r2SCAN+U predicts that kieserite-type MnSeO4·H2O has an energy offset ΔE to the next same-spin valence band of 0.00 eV.